Cu2O(100) with a bridging OH density of 5.6 nm⁻², as a model of the native oxide on Cu, reaction [C4H9S]* + MoCl5 → Cl* + [C4H9S]MoCl4 at a full inhibitor layer of butanethiol (bound by BuSH + OH* → C4H9S* + H2O; 5.6 per nm²), 1.43 nm² cell, gas at 10 Pa / transition-state theory on rev-vdW-DF2//r²SCAN+rVV10 (remark: not checked against measurements; a higher saddle may lie on the way; a surface atom is drawn up, over an unknown barrier; from a constrained structure, not a true saddle; includes a rearrangement of the surface; the adsorbed precursor is ionized, so this holds only at about one per cell; the top may be a constrained point on the way into the layer; with estimated vibrations) / Arrhenius activation energy at 400 °C, relative to the adsorbed state 2.90 eV / lg(k/s⁻¹) for the reaction starting from the adsorbed state, 400 °C -8.9
bare RuAl(110), surface Ru atom (bonded to 6 Al and 4 Ru, and to O of the adsorbate; level with the adsorbate-free surface's top heavy atom) beside intact adsorbed Ti(OMe)4, coverage 1.00 per nm² / RPBE ΔSCF on r²SCAN+rVV10 geometries (remark: its lab check passed, but had no case like this) / Ru 3d5/2 binding energy shift relative to the substrate peak 0.16 eV
Ni2Al3 (P-3m1), randomly placed Al vacancies, 6.0 per 100 lattice sites, or 10% of the Al sites / r²SCAN on PBEsol geometries / approx. Al share of PDOS(E_F) 15 % / approx. Ni share of PDOS(E_F) 85 %
gas-phase reaction W(NMe2)6 → WH(NMe2)5 + MeN=CH2 / transition-state theory on ωB97M-V//PBE0-D3(BJ) (remark: not checked against measurements) / log10 k∞ (s⁻¹) at 200 °C -14.7 / log10 k∞ (s⁻¹) at 300 °C -9.7 / log10 k∞ (s⁻¹) at 400 °C -6.1
adsorbed SiF2N(CH3)2 on silicon-terminated MoSi2(10-11) (hexagonal polymorph) / rev-vdW-DF2 (remark: this method missed its lab check) / formation energy with respect to gaseous CH4, NH3, SiH4, HF and H2 -2.52 eV
pristine C54 TiSi2(001), Al atom (bonded to 3 Cl, and to 2 Si and 2 Ti of the surface) of intact adsorbed AlCl3, coverage 0.64 per nm² / r²SCAN+rVV10 (remark: the thin slab distorts; the surface is metastable, as it has a lower form; at best metastable, as a reacted form is lower; a bond of the surface opens) / d_min(Al–Cl) 2.29 angstrom / largest bonded Al–Cl distance 2.33 angstrom / shortest Al(adsorbate)–Si(surface) bond length 2.56 angstrom / d_max(Al–Si_surf) 2.69 angstrom / shortest Al(adsorbate)–Ti(surface) bond length 2.88 angstrom / d_max(Al–Ti_surf) 3.03 angstrom
amorphous Al2O3 with 7.2 OH per nm², reaction InMe3 → InMe2* + Me* (InMe3 = trimethylindium), 1.11 nm² cell / r²SCAN+rVV10 (remark: this method missed its lab check on barriers; one patch of a glass that a learned potential made; the slab has a lower form) / ΔE‡ relative to the separated reactants -0.96 eV
formation of Si(OH)3(OP(O)(OH)2) and Si(OH)4 from Si(OH)3(OSi(OH)3) and H3PO4 in water, undissociated molecules at 1 mol/L in pure water, no explicit solvent / DLPNO-CCSD(T)/CBS//B3LYP-D4 plus ωB97M-V/SMD solvation (remark: checked against only a few measurements) / reaction free energy at 25 °C 7.5 kJ/mol
the reaction Ru(EtCp)(dmpd)* → Ru(cyclo[C(CHCH3)CHCHCHCH])(dmpd)* + H* on Ru(0001) precovered with 10.1 H per nm², 1.59 nm² cell, dmpd: 2,4-dimethylpentadienyl / harmonic transition-state theory on optB88-vdW//rev-vdW-DF2 (remark: the same calculation in rev-vdW-DF2 missed its lab check on clean surfaces' barriers; the search may have missed a lower arrangement of the layer; may be too fast, as any rise to the separated fragments isn't counted) / log10 of the forward rate constant in s⁻¹ at 200 °C 6.1 / log10 of the forward rate constant in s⁻¹ at 300 °C 7.3 / log10 of the forward rate constant in s⁻¹ at 400 °C 8.1
a-In–Ga–Zn–O with cation ratio In:Ga:Zn = 5:1:6, In atom (bonded to 5 O at 2.04 to 2.30 Å), defect-free, quenched sample 4 / HSE06 on r²SCAN geometries (remark: such values missed their lab check, which had only other elements; a learned potential made the glass; the sign means little, as η is near 1) / ¹¹⁵In C_Q -169 MHz
aqueous equilibrium [Sn(H2O)6]⁴⁺ + F⁻ ⇌ [SnF(H2O)5]³⁺ + H2O / PBE0-D3(BJ)/SMD//B3LYP-D4 with no outer waters (remark: the same calculation in ωB97M-V/SMD missed its lab check; the method's mean absolute error on like measurements is 8.8 log units) / lg K for complex formation at 25 °C 32.6
amorphous In-Zn-O with In:Zn = 1:5, O atom (bonded to 1 In and 3 Zn; 3.55 Å from the defect) at interstitial H (charge -1; as H on metal; nearest metals Zn at 1.7 Å, Zn at 1.7 Å, In at 2.7 Å, In at 3.0 Å and Zn at 3.0 Å) / DFT (r2SCAN) (remark: such values missed their lab check; a learned potential made the glass; usually not the lowest form at this charge) / C_Q(¹⁷O) -2.48 MHz / EFG asymmetry parameter η 0.17
NF3 adsorbate on a bare silicon (100) substrate, p(2×2) buckled-dimer surface, coverage 0.85 per nm², reacted: split into N (on Si) and 3 × F (on Si), 3 F-N bonds opened / RPBE-D3//r²SCAN+rVV10 (remark: the same calculation in r2SCAN+rVV10 missed its lab check; other products may be lower) / reactive adsorption energy relative to the gas-phase molecule (negative = exothermic) -11.88 eV
the gas-phase dissociation Co(MeCp)H⁻ → CoH + MeCp⁻ / ωB97M-V//ωB97X-D3(BJ) (remark: not checked against measurements) / ΔE_diss(0 K) 2.54 eV
formation of the loosely bound complex TaF4(PH3)⁻ and a free F atom by DEA to TaF5(PH3) in the gas phase / ωB97M-V//ωB97X-D3(BJ) (remark: not checked against measurements) / thermochemical reaction threshold ΔE(0 K) 4.42 eV
wurtzite GaN (P63mc), Ag on Ga's site, charge -2, no free-carrier scattering, averaged over directions / r²SCAN + T-matrix and Boltzmann transport (remark: this method missed its lab check on dopants that give free carriers; the defect's scattering is probably a little low) / lattice contribution to the thermal conductivity at 300 K with 1 × 10¹⁷ defects per cm³ 239 W/(m K) / phonon heat conductivity for 1 × 10¹⁸ defects per cubic centimetre at 300 K 229 W/(m K) / lattice thermal conductivity at 300 K for a defect concentration of 1 × 10¹⁹ cm⁻³ 184 W/(m K) / lattice contribution to the thermal conductivity at 300 K with 1 × 10²⁰ defects per cm³ 91.3 W/(m K) / lattice thermal conductivity κ_L (300 K, 1e21 defects/cm³) 31.9 W/(m K)
aqueous cleavage of the B-N bond of B(OH)2-NHB(NH2)2 (a cluster model of boron nitride) by HF with H3O⁺, 3 further explicit waters, etchant at 1 mol/L, its parts already together, associative path / ωB97M-V/C-PCM//B3LYP-D4 (remark: this method missed its lab check) / largest free energy barrier at 25 °C measured from the reactants or any preceding minimum 48.5 kJ/mol / log10 of the Eyring rate constant per bond (s⁻¹) at 25 °C and 1 M preassociated etchant 4.3
bare non-crystalline InGaZnO4, N atom (in C6H18N3Si; bonded to 2 C and Si; one of 2 alike) of reacted SiH(NMe2)3 (split into C6H18N3Si (on O and Zn) and H (on Ga)), coverage 0.86 per nm² / PBEsol ΔSCF on r²SCAN+rVV10 geometries (remark: not checked against measurements; one small patch, and a learned potential made the glass; other products may be lower) / N 1s XPS chemical shift vs. gas-phase SiH[N(CH3)2]3 (N bonded to 2 C and Si) 0.52 eV
a-In–Ga–Zn–O with cation ratio In:Ga:Zn = 1:4:1, O atom (bonded to 1 In and 2 Ga; 2.68 Å from the defect) at an O vacancy (charge +2; the missing O was bonded to 1 In and 2 Ga; nearest metals Ga at 2.1 Å, Ga at 2.3 Å, Ga at 2.5 Å, In at 2.9 Å and Ga at 2.9 Å) / DFT (r2SCAN) (remark: not checked against measurements; a learned potential made the glass; without the cell's charged background, about 0.2 eV higher per unit of positive charge; with the core hole its sign may differ) / initial-state ΔBE(O 1s) vs. the O mean in the defect-free film 0.62 eV / O 1s BE shift (initial state only, same atom, defective minus pristine) 0.14 eV
H loss from SiH2Br2⁺ to give SiHBr2⁺ in the gas phase / ωB97M-V//ωB97X-D3(BJ) (remark: not checked against measurements) / ΔE_diss(0 K) 1.06 eV
interstitial H near the interface of SiO2 on Si(110), 7.5 Å into the Si from interface 2, bonded to 2 Si at charge +1, bonded to 1 Si at charge -1 / hybrid DFT (HSE06) (remark: one site in one model; this method missed its lab check; includes rebonding) / total mass-weighted displacement, +1/-1 5.1 amu^½ Å
free-standing (110) film of 10 cation layers cut from zinc blende (F-43m) AlN, indexed on a 4.4 × 4.4 × 4.4 Å cell, 2×2 cell, with 3 H2O taken up on each face per 54 Å² cell / r²SCAN on r²SCAN+rVV10 geometries (remark: the same calculation in r2SCAN+rVV10 missed its lab check) / γ_surf (mean of both faces, relative to the crystal and free H2O at 0 K) -0.54 J/m2 / total-energy change on adsorption per H2O added to the pristine slab (negative if stabilizing) -3.453 eV
amorphous Si3N4 with surface densities of 4.3 NH2 and 4.3 NH per nm², reaction N-H* + Hf(NMe2)4 → N-Hf(NMe2)3* + HNMe2 (Hf(NMe2)4 = tetrakis(dimethylamido)hafnium) at a full inhibitor layer of HCOOH (bound by HCOOH + NH2* → CHO2* + NH3; 4.3 per nm²), less one molecule per cell,, 1.16 nm² cell / ωB97M-V//r²SCAN+rVV10 (remark: not checked against measurements; its edge-sharing tetrahedra may be unusually reactive; one patch of a glass that a learned potential made; other bonds change too; the separated products may be too high; the slab has a lower form) / reaction energy between isolated reactants and isolated products -1.98 eV
an O vacancy near the interface of Si4O5N2 on Si(001), 1.9 Å into the amorphous Si4O5N2 from interface 1, total charge 0, reaction: Si-Si + H2 → Si-H + H-Si / HISS + transition-state theory with a kT/h prefactor (remark: one path at one site in one model; not checked against measurements) / log10(k_forward [s⁻¹]), ZPE included, at 125 °C -12.0 / log10(k_forward [s⁻¹]), ZPE included, at 400 °C -1.6 / common logarithm of the zero-point-corrected back-reaction rate in s⁻¹ at 125 °C -15.5 / common logarithm of the zero-point-corrected back-reaction rate in s⁻¹ at 400 °C -3.7
reaction Ir(Cp)* + O* → Ir(cyclo[CCHCHCHCH])* + OH* on Ir(111) / optB88-vdW//rev-vdW-DF2 (remark: the same calculation in rev-vdW-DF2 missed its lab check) / transition-state energy relative to the separately adsorbed reactants 1.97 eV
gas-phase dissociative ionization e⁻ + MoCpH(CO)2 → MoCp(CO)2 + H⁺ + 2 e⁻ / PBE0-D3(BJ)//ωB97X-D3(BJ) (remark: not checked against measurements; a ground state's spin is unsure) / thermochemical reaction threshold ΔE(0 K) 16.26 eV
monoclinic HfO2 (P21/c), Au on Hf's site, charge -1, atom: O with 3 Hf at 2.04 to 2.16 Å, 3.0 Å from the defect / r²SCAN ΔSCF (remark: such values missed their lab check) / O 1s core-level shift relative to the same site in the perfect crystal -1.02 eV / O 1s binding energy minus its site-averaged value in the defect-free lattice -0.78 eV / O 1s BE shift due to initial-state effects, relative to the same lattice site in the pristine bulk -0.96 eV / final-state relaxation contribution to the O 1s BE shift from the perfect-lattice value at the same site -0.06 eV
tetragonal (P42/nmc) ZrO2:Sc with Sc at a cation-site fraction of 12.5% and compensating V_O at an O-site fraction of 3.12%, stress-free, one quasi-random Zr28Sc4O62 cell / r²SCAN+rVV10 (remark: not checked against measurements) / shortest edge length of the pseudo-cubic unit cell 5.075 angstrom / b_pc (a_pc ≤ b_pc ≤ c_pc) 5.077 angstrom / length of the longest pseudocubic cell edge 5.149 angstrom
Na–Re pair (neutral atoms, isolated), lowest electronic state found / scalar-relativistic r²SCAN / relative energy E_rel of the second-lowest vs. the lowest electronic configuration found at 0.8 Å 0.39 eV / relative energy E_rel of the second-lowest vs. the lowest electronic configuration found at 0.9 Å 0.03 eV / relative energy E_rel of the second-lowest vs. the lowest electronic configuration found at 1.2 Å 0.37 eV / relative energy E_rel of the second-lowest vs. the lowest electronic configuration found at 1.3 Å 0.36 eV / relative energy E_rel of the second-lowest vs. the lowest electronic configuration found at 1.4 Å 0.16 eV / relative energy E_rel of the second-lowest vs. the lowest electronic configuration found at 1.5 Å 0.46 eV
BCl3 adsorbed on dried amorphous SiO2, with strained, exposed Si and 1.4 free OH per nm², coverage 0.69 per nm², intact / HSE06-D3//r²SCAN+rVV10 (remark: the same calculation in r2SCAN+rVV10 missed its lab check; one small patch, and a learned potential made the glass; the surface is metastable, as it has a lower form; at best metastable, as a reacted form is lower in r2SCAN+rVV10) / adsorption energy (negative if bound) -0.61 eV
the gas-phase dissociative electron attachment e⁻ + ZnCl(StBu) → ZnCl + StBu⁻ / B2GP-PLYP-D3(BJ)//ωB97X-D3(BJ) (remark: not checked against measurements) / thermochemical reaction threshold ΔE(0 K) 1.41 eV
Mo2N (I41/amd), Ta migration by the vacancy mechanism, on Mo's site, paired with a vacancy of Mo / PBEsol on r²SCAN geometries (remark: the same calculation in r2SCAN missed its lab check; the host's order may not be its lowest; the perfect host can distort, which makes this less sure; a lower path may be missing) / activation energy of diffusion at a fixed vacancy concentration 2.68 eV